- Mg$_2$SrP$_2$O$_8$ (R-3): MACE-MPA-0 (machine-learned potential) wavenumber of the lowest-lying optical phonon at the Brillouin zone centre (negative if imaginary) 47.70 cm^-1
- In5BP6 (C2/m), at 20 GPa: PBEsol density of states within about 0.4 eV of the Fermi energy 0.341 states/eV per atom
- V$_2$ZrSiC$_4$ (P3m1), with the lattice vectors of ZrMo$_2$SiC$_4$: MS-PBEl magnetization M 0.25 μB/atom
- AlB2-type NbB2 (P6/mmm), +4.5% shear strain between [11-20] and [0001]: LAK density of states within about 0.2 eV of the Fermi energy 0.351 states/eV per atom, avg. Fermi velocity v$_F$ 8.047 10⁵ m/s, strain energy 12.86 meV/atom, τ 9.370 GPa